DFT results

Cu3InO2 (Pmma); SevenNet-l3i5 (machine-learned potential); formation enthalpy: -0.5 eV/atom
Ta6AlSiC4 (P-6m2); r2SCAN; formation enthalpy: -0.6 eV/atom
MgS3Zn2 (P3m1); WC (remark: doubtful: it includes the strain energy of another functional's geometry); formation enthalpy: -1.0 eV/atom
Cu2Nb3S6Te (Amm2); LDA; formation enthalpy: -1.0 eV/atom
ordered In0.25Al0.75N (P3m1); PBEsol; formation enthalpy: -1.1 eV/atom
O3Y2 (R-3c); r2SCAN; formation enthalpy: -3.9 eV/atom [lab value: O3Y2 (C-type (bcc), Ia-3): formation enthalpy -1906 kJ/mol (298.15 K)]
In2NP (P-4m2); r²SCAN+D3(BJ)-ATM; formation enthalpy: -0.1 eV/atom
HfHg2MgSe4 (P-3m1); PBE (remark: doubtful: it includes the strain energy of another functional's geometry); formation enthalpy: -0.6 eV/atom